First-principles data

* WMoSTe3 (P3m1), Ta substituting for Mo, 1 in 4: PET-OMat-S (machine-learned potential) (remark: doubtful: it includes the strain energy of another functional's geometry) substitution energy -0.78 eV